First-principles data

[DFT-r2SCAN] NaLiCdO2 [C2/m]: volume = 11.6 Å³/atom
[PBEsol against the same mixture relaxed again] CaIrCu [Imma], compare: mixture: energy in PBEsol above the mixture of its competing phases = 3 meV per atom
[r²SCAN+rVV10] perovskite CaZrS3 [Pnma]: net moment = 0.00 μB/atom
[r²SCAN+U] (100)-oriented MnSc2O4 surface [Fd-3m] (remark: may be polar): surface energy = 1.68 J/m2